First-principles data

At the MACE-MPA-0 (machine-learned potential) level, the ordered LaAs0.5Sb0.5(11-20) surface [P6_3/mmc] (8.8 Å film) shows an E_surf of 0.8 J/m².

At the BEEF-vdW level, the ordered In0.5Ga0.5Bi(110) surface [I-42d] (4.6 Å film) (remark: doubtful: it includes the strain energy of another functional's geometry) shows an E_surf of 0.2 J/m².

At the DFT (PBEsol) level, the La6ZnIn(100) surface [I4/mmm] (13.2 Å film) shows an E_surf of 0.8 J/m².

According to vdW-DF3-opt1, the ordered Ba0.5Sr0.5WO4(100) surface [I-4m2] (11.8 Å film) (remark: doubtful: it includes the strain energy of another functional's geometry) has an E_surf of 0.4 J/m².

According to HSE12, the Y3PtAl3Si2(10-10) surface [P-62m] (17.8 Å film) (remark: doubtful: it includes the strain energy of another functional's geometry) has an E_surf of 1.2 J/m².

According to hybrid DFT (HSE06), the (100) surface of Hf2Co2Zn [Immm] (8.0 Å film) (remark: doubtful: it includes the strain energy of another functional's geometry) has an E_surf of 2.0 J/m².

According to r2SCAN+D3(BJ)-ATM+SOC, the (010) surface of HgZn2SSe2 [Imm2] (8.1 Å film) (remark: doubtful: it includes the strain energy of another functional's geometry) has an E_surf of 0.4 J/m².

At the DFT (r2SCAN) level, the La2CoPtGe4(110) surface [Amm2] (7.6 Å film) (remark: doubtful) shows an E_surf of 1.2 J/m².

According to hybrid DFT (HSE06), the Sr2HgAsSb(010) surface [Cmc2_1] (16.7 Å film) has an E_surf of 0.7 J/m².

According to hybrid DFT (HSE06), the Rh6Al2B(111) surface [Fm-3m] (4.5 Å film) (remark: doubtful: it includes the strain energy of another functional's geometry) has an E_surf of 2.1 J/m².

At the hybrid DFT (HSE06) level, the Ni2AgIn2(11-20) surface [P3m1] (8.6 Å film) (remark: doubtful: it includes the strain energy of another functional's geometry) shows an E_surf of 1.0 J/m².

According to DFT (r2SCAN), the TaCo(010) surface [Cmcm] (12.4 Å film) has an E_surf of 3.0 J/m².

According to DFT (PBEsol), the K2ThAu2Te4(100) surface [C2/m] (8.1 Å film) has an E_surf of 0.2 J/m².

According to DFT (LDA), the (010) surface of YScInN3 [Pmmn] (7.1 Å film) (remark: doubtful: it includes the strain energy of another functional's geometry) has an E_surf of 1.2 J/m².

At the EAM (force field) level, the Fe4Pt4Ni(110) surface [I4/mmm] (11.4 Å film) shows an E_surf of 2.5 J/m².

At the PET-OMat-S (machine-learned potential) level, the Sc2GaTe(110) surface [Cmcm] (8.0 Å film) shows an E_surf of 1.1 J/m².

According to vdW-DF2, the (001) surface of W2Mo [Cmcm] (11.1 Å film) (remark: doubtful: it includes the strain energy of another functional's geometry) has an E_surf of 2.6 J/m².

According to DFT (r2SCAN), the CaCu4P2(001) surface [P4_2/mnm] (3.7 Å film) has an E_surf of 1.1 J/m².

At the DFT (PBEsol) level, the ordered MgS0.8Se0.2(100) surface [I4/mmm] (3.7 Å film) shows an E_surf of 0.7 J/m².

According to r2SCAN+D3(BJ)+SOC, the Cs2CuAuCl2Br4(100) surface [I4/mmm] (3.7 Å film) has an E_surf of 0.2 J/m².

At the r2SCAN+D3(BJ)+SOC level, the ordered TiGe0.5Si1.5(110) surface [Pmm2] (9.0 Å film) shows an E_surf of 1.8 J/m².

According to hybrid DFT (HSE06), the Pd5Au4Ag2(010) surface [P-1] (14.5 Å film) (remark: doubtful: it includes the strain energy of another functional's geometry) has an E_surf of 1.3 J/m².

According to SevenNet-0 (machine-learned potential), the Ti2NiAu(110) surface [P4mm] (8.9 Å film) has an E_surf of 1.3 J/m².

According to DFT (LDA), the YRhPO(100) surface [P4/nmm] (3.9 Å film) (remark: doubtful: it includes the strain energy of another functional's geometry) has an E_surf of 1.5 J/m².